Computed values

Calculations on K2Co3V2O8(OH)2 [C2/m] (at 300 K) with r²SCAN+U yield a phonon frequency at which cumulative κ_lat reaches 50% of the total of 54 1/cm and a phonon frequency at which cumulative κ_lat reaches 90% of the total of 152 1/cm. Calculations on ScTaO4 [Pnc2] (at 300 K) with DFT (r2SCAN) yield a phonon frequency at which cumulative κ_lat reaches 50% of the total of 67 1/cm and a phonon frequency at which cumulative κ_lat reaches 90% of the total of 212 1/cm. Calculations on IrPSe [Pca21] (at 300 K) with DFT (r2SCAN) yield a phonon frequency at which cumulative κ_lat reaches 50% of the total of 84 1/cm and a phonon frequency at which cumulative κ_lat reaches 90% of the total of 141 1/cm. With DFT (r2SCAN), we obtain for double perovskite Sr2ScSbO6 [P2_1/c] (at 600 K) a phonon frequency at which cumulative κ_lat reaches 50% of the total of 70 1/cm and a phonon frequency at which cumulative κ_lat reaches 90% of the total of 360 1/cm. With r²SCAN+U, we obtain for NiScF5 [C2/c] (at 300 K) a phonon frequency at which cumulative κ_lat reaches 50% of the total of 83 1/cm and a phonon frequency at which cumulative κ_lat reaches 90% of the total of 295 1/cm. With DFT (r2SCAN), we obtain for Ac3O4I [P4/mmm] (at 300 K) a phonon frequency at which cumulative κ_lat reaches 50% of the total of 56 1/cm and a phonon frequency at which cumulative κ_lat reaches 90% of the total of 278 1/cm. With DFT (r2SCAN), we obtain for SrPdPt2O6 [Cmmm] (at 600 K) a phonon frequency at which cumulative κ_lat reaches 50% of the total of 68 1/cm and a phonon frequency at which cumulative κ_lat reaches 90% of the total of 201 1/cm. With DFT (r2SCAN), we obtain for Y(CN2)F [Cmcm] (at 300 K) a phonon frequency at which cumulative κ_lat reaches 50% of the total of 90 1/cm and a phonon frequency at which cumulative κ_lat reaches 90% of the total of 242 1/cm. Calculations on SrAu2Te2 [P-3m1] (at 300 K) with r²SCAN+rVV10 yield a phonon frequency at which cumulative κ_lat reaches 50% of the total of 27 1/cm and a phonon frequency at which cumulative κ_lat reaches 90% of the total of 137 1/cm. Calculations on Sr2FeF7 [P2_1/c] (at 300 K) with r²SCAN+U yield a phonon frequency at which cumulative κ_lat reaches 50% of the total of 48 1/cm and a phonon frequency at which cumulative κ_lat reaches 90% of the total of 131 1/cm. With DFT (r2SCAN), we obtain for SrY2Si3O10 [P-1] (at 300 K) a phonon frequency at which cumulative κ_lat reaches 50% of the total of 62 1/cm and a phonon frequency at which cumulative κ_lat reaches 90% of the total of 175 1/cm. Calculations on Bi2NiO6 [Pnnm] (at 300 K) with r²SCAN+U yield a phonon frequency at which cumulative κ_lat reaches 50% of the total of 60 1/cm and a phonon frequency at which cumulative κ_lat reaches 90% of the total of 112 1/cm.